## the reaction MoOCl4* → MoCl4* + O* on Mo(110) precovered with 3.6 C2H5 per nm², 1.12 nm² cell
harmonic transition-state theory on r2SCAN+rVV10//rev-vdW-DF2 results
remark: the same calculation in rev-vdW-DF2 missed its lab check on clean surfaces' barriers; the layer rearranges into a higher form than its reference, and a lower one may exist; an adsorbed state may be short-lived; it may split as it lands; the barrier may be too high, as the path starts above the reactants' lowest state; may be too fast, as any rise to the separated fragments isn't counted
log10 k_fwd (s⁻¹) at 200 °C: 8.1
log10 k_fwd (s⁻¹) at 300 °C: 8.9
log10 k_fwd (s⁻¹) at 400 °C: 9.5

## the reaction Ru(hfac)2(CO)2* → Ru(CF3C(O)CC(CF3)O)(hfac)(CO)2* + H* on Ru(0001), hfac: hexafluoroacetylacetonate
harmonic transition-state theory on r2SCAN+rVV10//rev-vdW-DF2 results
remark: the same calculation in rev-vdW-DF2 missed its lab check on barriers
log10 k_fwd (s⁻¹) at 200 °C: 1.6
log10 k_fwd (s⁻¹) at 300 °C: 3.7
log10 k_fwd (s⁻¹) at 400 °C: 5.1
log10(k_rev/s⁻¹) at 300 °C, per site at unit coverages: -7.6
log10 of the reaction probability per gas-surface collision at 300 °C: 0.0